Calculated properties

Sc3Zr in No. 65 by HSEsol -> density of states within about 0.2 eV of the Fermi level 1.283 states/eV per atom, mean Fermi velocity 2.489 10⁵ m/s
Ba3OZn in No. 221, constrained to the Ca3ZnO lattice by hybrid DFT (HSE06) -> density of states within about 0.2 eV of the Fermi level 0.850 states/eV per atom
CoCuAg8 in Cmmm by hybrid DFT (HSE06) (remark: not the ground state) -> density of states within about 0.2 eV of the Fermi level 0.235 states/eV per atom, spin polarisation near the Fermi level 1.03 %, largest spin moment on one atom 2.072 μB
MgPt6Si in No. 123 by DFT-LDA -> density of states within about 0.2 eV of the Fermi level 0.599 states/eV per atom
AlCo2Si in No. 123 by hybrid DFT (HSE06) -> density of states within about 0.2 eV of the Fermi level 0.193 states/eV per atom, spin polarisation near the Fermi level 27.20 %, shear modulus (Hill average) 118.6 GPa, Young's modulus (Hill average) 298.9 GPa, elastic constant C11 378.7 GPa, elastic constant C12 104.4 GPa
CaRhPtO6 in P312 by SCAN+rVV10 -> density of states within about 0.2 eV of the Fermi level 0.217 states/eV per atom, spin polarisation near the Fermi level -88.31 %, largest spin moment on one atom 0.997 μB
Mo6Ta2TiZr in No. 38, -1.5% biaxial strain parallel to (001), zero out-of-plane strain by DFT (PBEsol) -> density of states within about 0.2 eV of the Fermi level 0.797 states/eV per atom, energy relative to the unstrained cell 11.17 meV/atom, mean in-plane stress, positive in tension -7.730 GPa
D022 Pd3V, +4.5% [100]/[001] shear strain by DFT-LDA -> density of states within about 0.2 eV of the Fermi level 0.862 states/eV per atom, mean Fermi velocity 2.842 10⁵ m/s, largest spin moment on one atom 0.000 μB, energy relative to the unstrained cell 11.52 meV/atom, shear stress 5.983 GPa